Calculations on Al(iPr-amd)(CH3)(ads) → Al(CH3)(ads) + iPr-amd(ads) on Ni2Al3(10-11) with Al termination (iPr-amd: N,N'-diisopropylacetamidinate) with rev-vdW-DF2 (remark: DFT didn't follow the whole path) yield a length of the breaking Al-N bond in the transition state of 3.28 Å, a magnitude of the TS imaginary frequency with the slab atoms held fixed of 46 cm-1, a net Bader charge on the adsorbate in the activated complex of -2.57 e and a ΔZPE‡ (forward) of -0.04 eV.